DFT results

crystal, symmetry, system, functional, mean outward NN displacement Δr around the defect [Å], displacement d_max of the most displaced host atom [Å]
Ga3B2P5, R3m, "neutral V_Ga center (site 1 of 3), 30 atoms per supercell", r2SCAN, -0.266, 0.287
Mg5LaAg4, P4/mmm, "neutral V_Ag center (site 2 of 2), 40 atoms per supercell", r2SCAN, -0.066, 0.102